First-principles data

Compound  Symmetry  Case  Functional  ΔE vs. the undeformed cell [meV atom⁻¹]  Mean in-plane stress (negative in compression) [GPa]
ScInAl<sub>2</sub>N<sub>4</sub>  R3m  (0001) biaxial strain, ε = +1.5%  PET-OMat-S (machine-learned potential)  6.944  7.016